{"formula": "hexagonal Pd6InSb", "sg": "P-6m2", "xc": "PET-OMat-S (machine-learned potential)", "shear modulus (Hill average) [GPa]": 41.47, "Young's modulus (Hill average) [GPa]": 113.6, "elastic constant C11 [GPa]": 211.0, "elastic constant C12 [GPa]": 113.9, "elastic constant C13 [GPa]": 106.1, "elastic constant C33 [GPa]": 233.7}
{"formula": "tetragonal AgTl2AsTe2", "sg": "I-4m2", "xc": "PET-MAD-S 1.6 (machine-learned potential)", "shear modulus (Hill average) [GPa]": 11.76, "Young's modulus (Hill average) [GPa]": 32.30, "elastic constant C11 [GPa]": 62.91, "elastic constant C12 [GPa]": 26.40, "elastic constant C13 [GPa]": 38.35, "elastic constant C33 [GPa]": 52.64}
{"formula": "cubic NiZnTe", "sg": "F-43m", "xc": "PET-OMat-S (machine-learned potential)", "shear modulus (Hill average) [GPa]": 22.44, "Young's modulus (Hill average) [GPa]": 62.16, "elastic constant C11 [GPa]": 123.1, "elastic constant C12 [GPa]": 73.67, "elastic constant C44 [GPa]": 21.03, "Poisson's ratio (Hill average)": 0.385}
{"formula": "orthorhombic CrCo5", "sg": "Cmmm", "xc": "PET-OMat-S (machine-learned potential)", "shear modulus (Hill average) [GPa]": 111.9, "Young's modulus (Hill average) [GPa]": 264.5, "Poisson's ratio (Hill average)": 0.182, "longitudinal speed of sound in a polycrystal [km/s]": 5.708, "transverse speed of sound in a polycrystal [km/s]": 3.559, "elastic Debye temperature [K]": 527.2}
{"formula": "orthorhombic La2Rh2Sb", "sg": "Immm", "xc": "PET-OMat-S (machine-learned potential)", "shear modulus (Hill average) [GPa]": 23.75, "Young's modulus (Hill average) [GPa]": 65.38, "Poisson's ratio (Hill average)": 0.376, "longitudinal speed of sound in a polycrystal [km/s]": 3.748, "transverse speed of sound in a polycrystal [km/s]": 1.669, "elastic Debye temperature [K]": 195.5}
{"formula": "MgTi2Pd3", "sg": "P4/mmm", "xc": "PET-OMat-S (machine-learned potential)", "shear modulus (Hill average) [GPa]": 41.63, "Young's modulus (Hill average) [GPa]": 112.0, "elastic constant C11 [GPa]": 152.6, "elastic constant C12 [GPa]": 99.12, "elastic constant C13 [GPa]": 104.1, "elastic constant C33 [GPa]": 169.6}
{"formula": "cubic Mn4Co4BiSb3", "sg": "P-43m", "xc": "PET-OMat-S (machine-learned potential)", "shear modulus (Hill average) [GPa]": 42.75, "Young's modulus (Hill average) [GPa]": 113.9, "elastic constant C11 [GPa]": 176.3, "elastic constant C12 [GPa]": 81.77, "elastic constant C44 [GPa]": 39.97, "Poisson's ratio (Hill average)": 0.332}
{"formula": "monoclinic SrCaZnTeO6", "sg": "Cm", "xc": "MACE-MPA-0+D3(BJ) (machine-learned potential)", "shear modulus (Hill average) [GPa]": 50.41, "Young's modulus (Hill average) [GPa]": 134.2, "Poisson's ratio (Hill average)": 0.332, "longitudinal speed of sound in a polycrystal [km/s]": 6.006, "transverse speed of sound in a polycrystal [km/s]": 3.015, "elastic Debye temperature [K]": 434.1}
{"formula": "rhombohedral LuAlB2O6", "sg": "R-3", "xc": "MACE-MPA-0 (machine-learned potential)", "shear modulus (Hill average) [GPa]": 93.00, "Young's modulus (Hill average) [GPa]": 237.5, "elastic constant C11 [GPa]": 384.1, "elastic constant C12 [GPa]": 131.0, "elastic constant C13 [GPa]": 92.95, "elastic constant C33 [GPa]": 244.3}
{"formula": "hexagonal CaRh3InGe", "sg": "P-6m2", "xc": "PBEsol", "shear modulus (Hill average) [GPa]": 51.69, "Young's modulus (Hill average) [GPa]": 137.1, "elastic constant C11 [GPa]": 164.0, "elastic constant C12 [GPa]": 87.49, "elastic constant C13 [GPa]": 115.0, "elastic constant C33 [GPa]": 273.1}
{"formula": "trigonal CdSn2Se3", "sg": "P-3m1", "xc": "MACE-MPA-0 (machine-learned potential)", "shear modulus (Hill average) [GPa]": 17.06, "Young's modulus (Hill average) [GPa]": 45.95, "elastic constant C11 [GPa]": 70.28, "elastic constant C12 [GPa]": 38.50, "elastic constant C13 [GPa]": 40.69, "elastic constant C33 [GPa]": 68.41}
{"formula": "Sr5CdO6", "sg": "C2/m", "xc": "MACE-MPA-0 (machine-learned potential)", "shear modulus (Hill average) [GPa]": 51.39, "Young's modulus (Hill average) [GPa]": 128.6, "Poisson's ratio (Hill average)": 0.251, "longitudinal speed of sound in a polycrystal [km/s]": 5.393, "transverse speed of sound in a polycrystal [km/s]": 3.110, "elastic Debye temperature [K]": 401.1}
{"formula": "orthorhombic Pd4Si", "sg": "Cmmm", "lab value": "Pd4Si (amorphous): shear modulus = 35 GPa, Young's modulus = 87 GPa, Poisson's ratio = 0.41", "xc": "PET-OMat-S (machine-learned potential)", "shear modulus (Hill average) [GPa]": 46.31, "Young's modulus (Hill average) [GPa]": 126.1, "Poisson's ratio (Hill average)": 0.362, "longitudinal speed of sound in a polycrystal [km/s]": 4.698, "transverse speed of sound in a polycrystal [km/s]": 2.186, "elastic Debye temperature [K]": 293.6}
{"formula": "MgLuCu3Ag", "sg": "R3m", "xc": "PET-OMAD-S (machine-learned potential)", "shear modulus (Hill average) [GPa]": 44.49, "Young's modulus (Hill average) [GPa]": 116.1, "elastic constant C11 [GPa]": 163.0, "elastic constant C12 [GPa]": 65.65, "elastic constant C13 [GPa]": 67.91, "elastic constant C33 [GPa]": 164.8}
{"formula": "tetragonal LaSi2TaO8", "sg": "I-4m2", "xc": "PET-OMAD-S (machine-learned potential)", "shear modulus (Hill average) [GPa]": 70.16, "Young's modulus (Hill average) [GPa]": 187.6, "elastic constant C11 [GPa]": 347.6, "elastic constant C12 [GPa]": 61.94, "elastic constant C13 [GPa]": 129.4, "elastic constant C33 [GPa]": 418.6}
{"formula": "orthorhombic Fe3CuNi2Ge2", "sg": "Fmmm", "xc": "r2SCAN", "remark": "doubtful", "shear modulus (Hill average) [GPa]": 63.12, "Young's modulus (Hill average) [GPa]": 167.9, "Poisson's ratio (Hill average)": 0.330, "longitudinal speed of sound in a polycrystal [km/s]": 5.377, "transverse speed of sound in a polycrystal [km/s]": 2.710, "elastic Debye temperature [K]": 396.0}
{"formula": "orthorhombic TiWCoCu", "sg": "Pmmm", "xc": "MACE-MPA-0 (machine-learned potential)", "shear modulus (Hill average) [GPa]": 52.06, "Young's modulus (Hill average) [GPa]": 143.1, "Poisson's ratio (Hill average)": 0.374, "longitudinal speed of sound in a polycrystal [km/s]": 4.869, "transverse speed of sound in a polycrystal [km/s]": 2.185, "elastic Debye temperature [K]": 308.3}
{"formula": "monoclinic BaAu2Sn2", "sg": "P21/m", "xc": "PBEsol", "shear modulus (Hill average) [GPa]": 22.25, "Young's modulus (Hill average) [GPa]": 60.35, "Poisson's ratio (Hill average)": 0.356, "longitudinal speed of sound in a polycrystal [km/s]": 3.156, "transverse speed of sound in a polycrystal [km/s]": 1.492, "elastic Debye temperature [K]": 169.7}
{"formula": "orthorhombic HfWAu8", "sg": "Cmmm", "xc": "PET-MAD-S 1.6 (machine-learned potential)", "shear modulus (Hill average) [GPa]": 32.71, "Young's modulus (Hill average) [GPa]": 90.77, "Poisson's ratio (Hill average)": 0.388, "longitudinal speed of sound in a polycrystal [km/s]": 3.132, "transverse speed of sound in a polycrystal [km/s]": 1.342, "elastic Debye temperature [K]": 173.2}
{"formula": "tetragonal Ti2ZrZn", "sg": "P4mm", "xc": "MACE-MPA-0 (machine-learned potential)", "shear modulus (Hill average) [GPa]": 35.93, "Young's modulus (Hill average) [GPa]": 96.29, "elastic constant C11 [GPa]": 150.9, "elastic constant C12 [GPa]": 54.80, "elastic constant C13 [GPa]": 94.07, "elastic constant C33 [GPa]": 113.7}
{"formula": "rhombohedral HgGa4Sb4S", "sg": "R3m", "xc": "PET-OMat-S (machine-learned potential)", "shear modulus (Hill average) [GPa]": 25.58, "Young's modulus (Hill average) [GPa]": 64.43, "elastic constant C11 [GPa]": 82.05, "elastic constant C12 [GPa]": 26.12, "elastic constant C13 [GPa]": 23.01, "elastic constant C33 [GPa]": 93.65}
{"formula": "tetragonal CaCu2GaSi", "sg": "I4mm", "xc": "PET-OMat-S (machine-learned potential)", "shear modulus (Hill average) [GPa]": 32.79, "Young's modulus (Hill average) [GPa]": 86.21, "elastic constant C11 [GPa]": 139.0, "elastic constant C12 [GPa]": 24.43, "elastic constant C13 [GPa]": 63.79, "elastic constant C33 [GPa]": 117.0}
{"formula": "monoclinic Al2Ga2GeO8", "sg": "C2/m", "xc": "SevenNet-l3i5 (machine-learned potential)", "shear modulus (Hill average) [GPa]": 77.59, "Young's modulus (Hill average) [GPa]": 200.3, "highest zone-centre vibration of the computed cell [cm⁻¹]": 836.6, "energy of mixing from Ga4GeO8 and Al4GeO8 in the C2/m structure [meV/atom]": 12.25, "Poisson's ratio (Hill average)": 0.291, "longitudinal speed of sound in a polycrystal [km/s]": 7.549}
{"formula": "K3H2F", "sg": "I4/mmm", "xc": "SevenNet-0 (machine-learned potential)", "shear modulus (Hill average) [GPa]": 11.39, "Young's modulus (Hill average) [GPa]": 29.51, "elastic constant C11 [GPa]": 40.10, "elastic constant C12 [GPa]": 20.63, "elastic constant C13 [GPa]": 13.49, "elastic constant C33 [GPa]": 40.95}
{"formula": "rhombohedral CuGePO", "sg": "R3m", "xc": "SevenNet-0 (machine-learned potential)", "shear modulus (Hill average) [GPa]": 22.61, "Young's modulus (Hill average) [GPa]": 61.66, "elastic constant C11 [GPa]": 102.7, "elastic constant C12 [GPa]": 56.39, "elastic constant C13 [GPa]": 57.37, "elastic constant C33 [GPa]": 136.8}
{"formula": "Mg2ZrAu4Ge", "sg": "P4/mmm", "xc": "SevenNet-0 (machine-learned potential)", "shear modulus (Hill average) [GPa]": 17.24, "Young's modulus (Hill average) [GPa]": 49.13, "elastic constant C11 [GPa]": 138.4, "elastic constant C12 [GPa]": 84.52, "elastic constant C13 [GPa]": 102.9, "elastic constant C33 [GPa]": 127.5}
{"formula": "cubic Zr4CP3", "sg": "Pm-3m", "xc": "PET-OMAD-S (machine-learned potential)", "shear modulus (Hill average) [GPa]": 73.94, "Young's modulus (Hill average) [GPa]": 189.3, "highest zone-centre vibration of the computed cell [cm⁻¹]": 394.7, "Poisson's ratio (Hill average)": 0.280, "longitudinal speed of sound in a polycrystal [km/s]": 6.432, "transverse speed of sound in a polycrystal [km/s]": 3.555}
{"formula": "orthorhombic PbGeSi6", "sg": "Amm2", "xc": "PBEsol", "shear modulus (Hill average) [GPa]": 45.02, "Young's modulus (Hill average) [GPa]": 112.7, "Poisson's ratio (Hill average)": 0.251, "longitudinal speed of sound in a polycrystal [km/s]": 5.701, "transverse speed of sound in a polycrystal [km/s]": 3.285, "elastic Debye temperature [K]": 385.8}
{"formula": "orthorhombic Ag2ZnIn", "sg": "Cmmm", "xc": "MACE-MPA-0 (machine-learned potential)", "shear modulus (Hill average) [GPa]": 11.56, "Young's modulus (Hill average) [GPa]": 32.69, "Poisson's ratio (Hill average)": 0.414, "longitudinal speed of sound in a polycrystal [km/s]": 2.993, "transverse speed of sound in a polycrystal [km/s]": 1.147, "elastic Debye temperature [K]": 145.9}
{"formula": "orthorhombic MgCuAl", "sg": "Cmcm", "xc": "EAM (force field)", "shear modulus (Hill average) [GPa]": 19.73, "Young's modulus (Hill average) [GPa]": 54.32, "Poisson's ratio (Hill average)": 0.377, "longitudinal speed of sound in a polycrystal [km/s]": 5.227, "transverse speed of sound in a polycrystal [km/s]": 2.325, "elastic Debye temperature [K]": 301.3}
{"formula": "tetragonal AgY2Sc", "sg": "P4/mmm", "xc": "PET-MAD-S 1.6 (machine-learned potential)", "shear modulus (Hill average) [GPa]": 23.22, "Young's modulus (Hill average) [GPa]": 60.62, "elastic constant C11 [GPa]": 82.92, "elastic constant C12 [GPa]": 28.07, "elastic constant C13 [GPa]": 43.79, "elastic constant C33 [GPa]": 69.77}
{"formula": "tetragonal Zr2N2O", "sg": "I4/mmm", "xc": "PBEsol", "shear modulus (Hill average) [GPa]": 38.72, "Young's modulus (Hill average) [GPa]": 107.3, "elastic constant C11 [GPa]": 189.8, "elastic constant C12 [GPa]": 131.6, "elastic constant C13 [GPa]": 128.0}